Computed values

r2SCAN run on InAl3B2N6 (space group P3m1) (remark: doubtful: it includes the strain energy of another functional's geometry) finished: ΔEf = -0.82 eV/atom
r²SCAN+rVV10 run on ordered Si₀.₅Ge₀.₅ (space group I4̄m2) (remark: doubtful: it includes the strain energy of another functional's geometry) finished: ΔEf = 0.02 eV/atom
PBEsol run on ordered Sn₀.₅Ge₀.₄Si₀.₁ (space group Cm) finished: ΔEf = 0.06 eV/atom
r²SCAN+D3(BJ) run on HfSe₃TeZr (space group P3m1) finished: ΔEf = -1.42 eV/atom
revPBE run on NiSb₃ (space group Im3̄) finished: ΔEf = -0.14 eV/atom
r²SCAN+D3(BJ) run on B₅N₈Sc₃ (space group P3m1) finished: ΔEf = -0.51 eV/atom
PBEsol run on CGe₂SnTa₂ (space group I4̄m2) finished: ΔEf = 0.31 eV/atom
PBE+D3(BJ) run on TiSnSe3Te (space group P3m1) finished: ΔEf = -0.62 eV/atom
PBEsol run on CuRu₄Ta₂Ti₃ (space group P4mm) finished: ΔEf = -0.46 eV/atom
PBE run on Bi₂SnSr (space group I4/mmm) finished: ΔEf = -0.37 eV/atom
PBE run on Fe₂MnPt₃ (space group P4/mmm) finished: ΔEf = -0.26 eV/atom
LDA run on ordered Al₀.₂₅Ga₀.₇₅As (space group Cm), Cm order with 46% unlike pairs finished: ΔEf = -0.34 eV/atom